First-principles data

PBEsol on HSE06 geometries run on m-zirconium(IV) oxide, Ge on the Zr site (GeZr), charge +1, spin 1/2, about C1 symmetry, nucleus: Zr with 7 O at 2.03 to 2.22 Å, 2.21 Å from the atom with the most spin (remark: the isotropic part is numerically unsure by about 3 MHz; the isotropic part lacks core polarization) finished: a_iso(⁹¹Zr) = 8.10 MHz
r2SCAN on HSE06 geometries run on hafnium zirconate (HfZrO4) (Pc, monoclinic), F–vacancy defect pair (FO–VO), polar orthorhombic phase, Hf and Zr in alternate (001) planes, charge 0, spin 1/2, on the O site with 2 Hf and 1 Zr at a mean 2.11 Å and the O site with 2 Hf and 2 Zr at a mean 2.19 Å, about C1 symmetry, nucleus: Zr with 7 O at 2.03 to 2.30 Å, 3.56 Å from the atom with the most spin (remark: hardly checked against measurements for such a metal; much of the isotropic part may be the PAW potential's error; the isotropic part is numerically unsure by about 3 MHz; the orbital term is left out, and may be large; the isotropic part lacks core polarization; in a test radical the isotropic part was over 25% off the all-electron value) finished: a_iso(⁹¹Zr) = -7.00 MHz